Q: What does r2SCAN give for Mg2ZrZn9 [R-3m]?
A: The ρλ along the worst axis is 28.0 ×10⁻¹⁶ Ω m².

Task: estimate the r2SCAN result for W3Cr13 [Amm2].
Answer: ρλ along the worst axis 43.7 ×10⁻¹⁶ Ω m² and spin polarization P of the electric current 17 %

Task: estimate the r2SCAN result for Ba7Al4Ge9 [Fmm2].
Answer: ρλ along the worst axis 120 ×10⁻¹⁶ Ω m²

Task: estimate the r2SCAN result for Ti5Pt6Cu [Immm].
Answer: ρλ along the worst axis 29.4 ×10⁻¹⁶ Ω m²